One impact of a neutral 50 eV Ar atom on F-bearing amorphous SiO2, rearranged (incident at 30° from the normal, on a line that passes 1.22 Å from F at the top and 0.88 Å from O 3.1 Å below the top, slab at 0 K, depths below the host's highest atom, negative above it) was studied in r2SCAN molecular dynamics (remark: one trajectory, not a mean; a learned potential made the glass), where its depth of the projectile (at 199 fs) equals -1.89 Å.

Within r2SCAN molecular dynamics, one impact of a neutral 25 eV Ar atom on Br/Si(100)-(2×1) (two Br per dimer, one on each atom) (impinging along the normal, 0.1 Å off the middle of the widest gap between top atoms, lateral distances 1.90 Å to Si sitting 1.2 Å below the top and 0.15 Å to Si sitting 2.5 Å below the top, 0 K slab, when the force on the projectile peaks) (remark: the slab is thin for this impact; one trajectory, not a mean) is found to have a depth of the projectile (below the host's highest atom, negative above it) of 1.15 Å.